DFT results

Compound & Functional & Remark & Reaction energy (each species adsorbed separately) [eV] \\
\hline
the reaction CH3C(C)CCH2* → CH3CC* + CH2C* on Ru(0001) & optB88-vdW//rev-vdW-DF2 & not checked against measurements & -0.13 \\
elementary step CH2NH* + * → CH2* + NH* on W(110) & optB88-vdW//rev-vdW-DF2 & not checked against measurements & -1.14 \\